Computed values

TiV2Ru5Ge2 (space group I4/mmm) / DFT (r2SCAN) / V/N: 13.5 Å³ per atom
cubic intermetallic Pt3Ga7 (space group Im-3m) / r2SCAN+rVV10 / V/N: 16.8 Å³ per atom